Simulation summary

InPtZr (F4̄3m, no. 216), point defect Co(Pt), 1 of 8 replaced | hybrid DFT (HSE06) (remark: doubtful: the average over energy may be far from the value at the Fermi level itself, and can even change the other way) | density of states within about 0.4 eV of the Fermi energy: 1.008 states/eV per atom